Simulation summary

At the DFT (r2SCAN) level, In(SeO3)F (P-1) shows a minimum Se–O interatomic distance of 1.68 Å, a minimum In–O interatomic distance of 2.09 Å and a minimum In–F interatomic distance of 2.10 Å.
At the r2SCAN+rVV10 level, K3Sm3HfS8 (R-3m) shows a minimum Hf–S interatomic distance of 2.59 Å, a minimum Sm–S interatomic distance of 2.78 Å and a minimum K–S interatomic distance of 3.16 Å.
At the DFT (r2SCAN) level, U2FeAl20 (I-42m) shows a minimum Fe–Al interatomic distance of 2.44 Å, a closest Al–Al contact distance of 2.61 Å and a minimum U–Al interatomic distance of 2.90 Å.
According to r2SCAN+rVV10, Ag2CdPdCl6 (P1) has a minimum Pd–Cl interatomic distance of 2.32 Å, a minimum Cd–Cl interatomic distance of 2.48 Å and a minimum Ag–Cl interatomic distance of 2.57 Å.
At the r2SCAN+rVV10 level, H3TeSBr3 (P1) shows a minimum H–S interatomic distance of 1.36 Å, a minimum H–Br interatomic distance of 2.07 Å, a minimum H–Te interatomic distance of 2.34 Å and a minimum Te–Br interatomic distance of 2.57 Å.
At the DFT (r2SCAN) level, Sr2Ca6IrAu (Fm-3m) shows a minimum Ca–Ir interatomic distance of 2.78 Å, a minimum Ca–Au interatomic distance of 2.97 Å and a minimum Sr–Ca interatomic distance of 4.07 Å.
At the r2SCAN+U level, Sr6MnO8 (Fm-3m) shows a minimum Mn–O interatomic distance of 2.01 Å and a minimum Sr–O interatomic distance of 2.50 Å.
According to r2SCAN+rVV10, C23H16O (P-1) has a minimum C–H interatomic distance of 1.08 Å, a minimum C–O interatomic distance of 1.22 Å and a closest C–C contact distance of 1.37 Å.
At the DFT (r2SCAN) level, LaYNb (P4/nmm) shows a closest Nb–Nb contact distance of 2.79 Å, a minimum Y–Nb interatomic distance of 3.22 Å and a closest La–La contact distance of 3.59 Å.
According to DFT (r2SCAN), Mg2CuAg (P4/mmm) has a minimum Mg–Cu interatomic distance of 2.72 Å and a minimum Mg–Ag interatomic distance of 2.85 Å.
According to r2SCAN+U+rVV10, RbMnSbI6 (P312) has a minimum Mn–I interatomic distance of 2.92 Å, a minimum Sb–I interatomic distance of 3.03 Å and a minimum Rb–I interatomic distance of 3.57 Å.
At the DFT (r2SCAN) level, LaRhPtIn (P-6m2) shows a minimum Rh–In interatomic distance of 2.73 Å, a minimum Pt–In interatomic distance of 2.76 Å, a minimum La–Rh interatomic distance of 3.10 Å and a minimum La–Pt interatomic distance of 3.11 Å.